Computed values

Crystal	Symmetry	Case	Theory	Remark	Surface energy [J/m^2]
orthorhombic Ba2BiInS5(112) surface	Cmc21	-	r2SCAN+rVV10	-	0.70
orthorhombic Y3ZnN(101) surface	Pnma	-	r2SCAN	-	1.26
orthorhombic Ti4V3Mn5(013) surface	Amm2	-	r2SCAN	-	2.23
monoclinic Sb5Se(31-1) surface	Cm	-	r2SCAN	perhaps lowered by a distortion	0.22
trigonal Pb2Se3(10-11) surface	P-3m1	-	r2SCAN+rVV10	-	0.30
Ca3Al2Si3O12	Ia-3d	(110) surface	r2SCAN	-	1.57
hexagonal Hf5Al3N(21-30) surface	P63/mcm	-	r2SCAN	-	2.16
orthorhombic Sr2MnGaO5(310) surface	Ima2	-	r2SCAN	may be polar	1.30
Ruddlesden–Popper Ba3Sn2O7(001) surface	-	-	r2SCAN+rVV10	-	0.69
orthorhombic Ag2GeTeS2(011) surface	Imm2	-	r2SCAN	-	0.26
HfMn3Pd12	P4/mmm	(101) surface	r2SCAN	-	1.86
double perovskite Sr2CuTeO6(100) surface	-	-	r2SCAN	-	1.22